HfCrFe2 (P4/mmm, tetragonal), uniaxial strain ε = -3.6% along [001] by DFT-PBEsol => calculated band gap 0.00 eV
CdHgSeTe (P3m1, trigonal), biaxial ε∥ = -1%, (0001) plane by DFT-PBE => calculated band gap 0.00 eV
ScInGa2S6 (R3, rhombohedral) by DFT-PBE => calculated band gap 1.30 eV
AgCuCl2 (P3m1, trigonal), under biaxial strain of +2.4% in the (0001) plane, other dimensions fixed by DFT (r2SCAN) => calculated band gap 0.56 eV
CaHfTa2O8 (P2, monoclinic), uniaxial strain ε = -0.8% along [001] by HSE06@PBE => calculated band gap 5.98 eV
cubic La2O3 (Ia-3), +2.4% biaxial strain in the (111) plane by HSE06@PBE => calculated band gap 5.12 eV; vs experiment: La2O3 (C-form, Ia-3): optical gap 5.6 eV (film, onset of strong absorption, UV absorption edge)
Nb3N2 (R-3m, rhombohedral), biaxial ε∥ = +3%, (0001) plane by DFT (LDA) => calculated band gap 0.00 eV
Mg3SSe2 (Imm2, orthorhombic) by GLLB-SC => calculated band gap 5.07 eV